Computed values

bare NiSi (010) substrate (Pnma axes, b < a, c), surface Si atom (bonded to 4 Ni and Si, and to Cl of the adsorbate; 0.1 Å below the adsorbate-free surface's top heavy atom) beside intact adsorbed SiCl4, at a coverage of 0.89/nm²
functional: r2SCAN on r2SCAN+rVV10 geometries
remark: the thin slab distorts; the surface is metastable, as it has a lower form; at best metastable, as a reacted form is lower
Bader charge of Si (ground state): 0.58 e
Bader charge of Si (with the core hole, counting its charge): -0.18 e

bare CoSi2(111), ending in a Si-Co-Si trilayer, surface Si atom (bonded to 3 Co and 3 Si, and to O of the adsorbate; level with the adsorbate-free surface's top heavy atom) beside intact adsorbed AlMe2(OiPr), coverage 0.91 per nm²
functional: r2SCAN on r2SCAN+rVV10 geometries
remark: at best metastable, as a reacted form is lower
Bader charge of Si (ground state): 1.09 e
Bader charge of Si (with the core hole, counting its charge): 0.26 e